Computed values

| Formula | System | Theory | Remark | Result |
|---|---|---|---|---|
| Cu_Ir substitution at the metastable configuration of the coincidence-site-lattice interface between IrAl(110) and O-terminated α-quartz SiO2(0001) | 1.27 nm² of interface per solute atom, surface cell ratio 10:6, relative rotation 0°, residual SiO2 strain 1.4% / -0.6% | RPBE | not checked against measurements; an idealized interface, with no sites tried inside the SiO2; the partner has distorted; the clean interface may be only metastable | minimum segregation energy over all sites, relative to a substitutional site in bulk IrAl (negative if bound) -2.05 eV |
| Sn substituting for Al at the Σ3 (111)[1-10] symmetric tilt grain boundary in CsCl-type IrAl | substituting on the most compressed Al site, one solute atom per 0.62 nm² | DFT (r2SCAN) | not checked against measurements | solute binding energy relative to a substitutional site in bulk IrAl, negative if bound -1.74 eV |